First-principles data

Task: estimate the DFT-HSE06 result for a Na-for-Ga substitution in gallium(III) nitride (charge state +1, 3 unpaired electrons) (remark: from a small supercell, whose images affect the defect strongly).
Answer: on-site force constant of Na along the softest direction 4.7 eV/Å², intermediate principal value of the onsite force-constant tensor Φ$_{ii}$ of the sodium atom 6.2 eV/Å² and Na self-force constant along the stiffest principal axis 6.5 eV/Å²